Simulation summary

[r2SCAN] TiNbPd2 (space group P4/mmm, No. 123): logarithmic volume derivative of the magnetic moment = 1.08, K = 185 GPa
[r2SCAN] LaFe2Ge2 (space group I4/mmm, No. 139): logarithmic volume derivative of the magnetic moment = 0.56, K = 100 GPa